| Crystal | Case | Theory | Remark | Stable charge across the gap of GaAs [e] |
|---|---|---|---|---|
| an O vacancy near the interface of Al2O3 on As-terminated GaAs(001) | 4.7 Å into the amorphous Al2O3 from interface 1, the upper As-terminated (001) face of GaAs against Al2O3, at a site bonded to 2 Al | HSE06 | one site in one model; shallow levels aren't counted | 0.00 |